Simulation summary

Within optB88-vdW//rev-vdW-DF2, CH$_3$CHCH$_2$ adsorbed on the Al/Co-terminated CoAl(110) surface (remark: the same calculation in rev-vdW-DF2 missed its lab check on binding energies) is found to have a Gibbs adsorption energy within the harmonic approximation at 200 °C and 10 Pa of 0.06 eV, a Gibbs adsorption energy within the harmonic approximation at 300 °C and 10 Pa of 0.34 eV and a Gibbs adsorption energy within the harmonic approximation at 400 °C and 10 Pa of 0.61 eV.
the perovskite modification of SrHfO$_3$ (epitaxial (001) film at -1% misfit strain, P21/m symmetry, a$_{pc}$ ≤ b$_{pc}$, single-domain state at 0 K, strain held fixed) was studied in DFT (LDA) (remark: not checked against measurements), where its isotropic average of the static dielectric tensor equals 26.5, its out-of-plane ε(0) equals 29.1, its ε$_a$(0) equals 23.9, its static permittivity in the b direction equals 26.6 and its ε$_c$(0) equals 29.2.
the loss of I⁻ from LaCl$_2$I on gas-phase electron attachment to leave neutral LaCl$_2$ was studied in ωB97M-V//ωB97X-D3(BJ) (remark: not checked against measurements), where its E$_{th}$ (thermochemical, 0 K) equals 0.94 eV.
Within PBEsol on r²SCAN+rVV10 geometries, Sn-doped CaTiO$_3$ perovskite (2 Sn replacing Ti per 8 f.u.) (one SQS supercell relaxed to zero stress, P21 symmetry, pseudocubic a ≤ b ≤ c) (remark: not checked against measurements) is found to have a mean Ca Born charge Z* parallel to a of 2.41 e, a mean Born effective charge Z*$_{bb}$ of Ca of 2.48 e, a mean Ca Born charge Z* parallel to the c axis of 2.43 e, a mean Sn Born charge Z* parallel to a of 4.14 e, a mean Born effective charge Z*$_{bb}$ of Sn of 5.02 e and a mean Sn Born charge Z* parallel to the c axis of 5.11 e.